{"compound": "amorphous InGaZnO4", "system": "O atom (of a hydroxyl; neighbours Ga at 2.09 Å (which has 5 O), In at 2.11 Å (5 O), Zn at 2.23 Å (5 O); H at 0.991 Å; 0.99 Å from the defect) at interstitial H (charge +1; as a hydroxyl; nearest metals In at 2.5 Å, Ga at 2.6 Å, Ga at 2.7 Å, Zn at 2.7 Å and In at 3.0 Å)", "method": "r2SCAN with a full core hole", "remark": "such values missed their lab check; a learned potential made the glass", "shift of the onset of the O K-edge absorption (relative to the same atom without the defect) [eV]": 1.90, "shift of the centroid of the O K-edge absorption (relative to the same atom without the defect) [eV]": 0.81}